First-principles data

gas-phase dissociative electron attachment e⁻ + SiF3(OMe) → SiF2(OMe) + F⁻
functional: B2GP-PLYP-D3(BJ)//ωB97X-D3(BJ)
remark: not checked against measurements
0 K thermochemical threshold energy: 3.62 eV

gas-phase electron-impact dissociative ionization e + MoHF3 → MoHF2⁺ + F + 2e
functional: CCSD(T)//ωB97X-D3(BJ)
remark: not checked against measurements
0 K thermochemical threshold energy: 14.18 eV

gas-phase ion-pair formation e⁻ + GeMe3(OiPr) → GeMe2(OiPr)⁺ + CH3⁻ + e⁻
functional: B2GP-PLYP-D3(BJ)//ωB97X-D3(BJ)
remark: not checked against measurements
0 K thermochemical threshold energy: 9.53 eV

gas-phase dissociative electron attachment e⁻ + GaCl2(NMe3) → GaCl(NMe3) + Cl⁻
functional: ωB97M-V//ωB97X-D3(BJ)
remark: not checked against measurements
0 K thermochemical threshold energy: -0.97 eV

the gas-phase ion-pair formation e⁻ + CClI2 → CClI⁺ + I⁻ + e⁻
functional: PBE0-D3(BJ)//ωB97X-D3(BJ)
remark: not checked against measurements
0 K thermochemical threshold energy: 7.44 eV

the gas-phase dissociative ionization e⁻ + GeMe2Et → GeMeEt⁺ + CH3 + 2 e⁻
functional: ωB97M-V//ωB97X-D3(BJ)
remark: not checked against measurements
0 K thermochemical threshold energy: 9.71 eV

the gas-phase dissociative electron attachment e⁻ + InCl2(AsH3) → InCl(AsH3) + Cl⁻
functional: B2GP-PLYP-D3(BJ)//ωB97X-D3(BJ)
remark: not checked against measurements
0 K thermochemical threshold energy: -1.54 eV

Cl⁻ formation from gaseous NbF2Cl3 by electron-induced ion-pair dissociation, leaving NbF2Cl2⁺
functional: r2SCAN-D4//ωB97X-D3(BJ)
remark: not checked against measurements
0 K thermochemical threshold energy: 7.75 eV

dissociative electron ionisation of an isolated MoCl2(CO)2 molecule giving neutral MoCl(CO)2, Cl⁺ and 2 outgoing electrons
functional: CCSD(T)//ωB97X-D3(BJ)
remark: not checked against measurements; a ground state's spin is unsure
0 K thermochemical threshold energy: 16.86 eV

electron-induced heterolytic cleavage of gas-phase As(NH2) into the As cation and the NH2 anion
functional: r2SCAN-D4//ωB97X-D3(BJ)
remark: not checked against measurements; a ground state's spin is unsure; an atom's spin-orbit lowering may be too small
0 K thermochemical threshold energy: 12.04 eV

the gas-phase ion-pair formation e⁻ + TaCl4(NSi2H6) → TaCl3(NSi2H6)⁺ + Cl⁻ + e⁻
functional: r2SCAN-D4//ωB97X-D3(BJ)
remark: not checked against measurements
0 K thermochemical threshold energy: 6.73 eV

gas-phase electron-impact dissociative ionization e + C2H5 → C2H4⁺ + H + 2e, parent molecule: ethyl radical
functional: ωB97M-V//ωB97X-D3(BJ)
remark: not checked against measurements
0 K thermochemical threshold energy: 11.77 eV

gas-phase dissociative ionization e⁻ + GeMe2(CF3) → GeMe2⁺ + CF3 + 2 e⁻
functional: ωB97M-V//ωB97X-D3(BJ)
remark: not checked against measurements
0 K thermochemical threshold energy: 9.97 eV

gas-phase dissociative electron attachment e⁻ + In(dmae) → In + dmae⁻, dmae: 2-dimethylaminoethoxo
functional: CCSD(T)//ωB97X-D3(BJ)
remark: not checked against measurements
0 K thermochemical threshold energy: 2.11 eV

gas-phase dissociative electron attachment e⁻ + MoO2Cl2(NMe3) → MoO2Cl(NMe3) + Cl⁻
functional: r2SCAN-D4//ωB97X-D3(BJ)
remark: not checked against measurements
0 K thermochemical threshold energy: -0.02 eV

gas-phase ion-pair formation e⁻ + SiMe(OH)2 → Si(OH)2⁺ + CH3⁻ + e⁻
functional: r2SCAN-D4//ωB97X-D3(BJ)
remark: not checked against measurements
0 K thermochemical threshold energy: 10.75 eV